LDA (VWN) predicts that tetragonal La2Ru2GeSi (space group P4mm) (at 4 GPa) has a density of states within about 0.2 eV of the Fermi level of 0.753 states/eV per atom.

PET-OMat-S (machine-learned potential) gives tetragonal Ti2MnFeRu4 (space group I4/mmm) a volume of 14 Å³/atom.

HSE06 predicts that cubic Ba2TiSnSe6 (space group Fm-3m) has a shear modulus (Hill average) of 24.46 GPa, a Young's modulus (Hill average) of 64.10 GPa, an elastic constant C11 of 88.53 GPa, an elastic constant C12 of 40.21 GPa, an elastic constant C44 of 24.66 GPa and a Poisson's ratio (Hill average) of 0.310.

r²SCAN+rVV10 gives MgTi2O4 (space group Fd-3m) a density of states within about 0.4 eV of the Fermi level of 0.584 states/eV per atom.

r²SCAN predicts that rhombohedral KLi2Bi (space group R-3m) has a theoretical smallest direct gap of 0.634 eV.

PBEsol gives orthorhombic Cd4HgS4Te (space group Imm2) (+2% biaxial strain in the (001) plane, other dimensions held) a lowest optical phonon at the zone centre (negative if imaginary) of 29.70 cm⁻¹.

HSE06 predicts that rhombohedral CdMg4S2Se3 (space group R3m) has a theoretical band gap of 3.2 eV.

PBEsol+DMFT predicts that Ru2Cu (space group I4/mmm) (on the lattice of Ru2Pt) has a largest lasting moment of a d shell in the paramagnet of 0.165 μB, a largest instantaneous moment of a d shell of 1.614 μB and a mass enhancement of the quasiparticles of 1.242.